First-principles data

1. monoanion [Ca(C<sub>6</sub>H<sub>5</sub>O<sub>7</sub>)(H<sub>2</sub>O)<sub>5</sub>]⁻ in water solution, dodecahedral, singlet, ligand bound by 1 alcohol OH and 2 carboxyl O, protonated at coordinated alcohol O; ligand, in any protonation state: citrate: ωB97M-V/SMD//B3LYP-D4 with no outer waters intrinsic atomic orbital charge on Ca 1.75 e, intrinsic atomic orbital charge on the citrate ligand -2.78 e, mean intrinsic atomic orbital charge per water ligand 0.01 e, intrinsic atomic orbital charge on the most positive H 0.424 e
2. aqueous [CaF(OH)(H<sub>2</sub>O)<sub>6</sub>] complex, distorted square antiprismatic, singlet: ωB97M-V/SMD//B3LYP-D4 with no outer waters intrinsic atomic orbital charge on Ca 1.78 e, intrinsic atomic orbital charge on the F ligand -0.84 e, mean intrinsic atomic orbital charge per water ligand -0.03 e, intrinsic atomic orbital charge on the hydroxide ligand -0.73 e, intrinsic atomic orbital charge on the most positive H 0.424 e
3. aqueous [Ca(C<sub>4</sub>H<sub>4</sub>O<sub>6</sub>)(H<sub>2</sub>O)<sub>5</sub>] complex, dodecahedral, singlet, ligand bound by 2 alcohol OH and 1 carboxyl O, protonated at coordinated alcohol O ×2; ligand, in any protonation state: L-tartrate: ωB97M-V/SMD//B3LYP-D4 with no outer waters intrinsic atomic orbital charge on Ca 1.75 e, intrinsic atomic orbital charge on the L-tartrate ligand -1.83 e, mean intrinsic atomic orbital charge per water ligand 0.02 e, intrinsic atomic orbital charge on the most positive H 0.426 e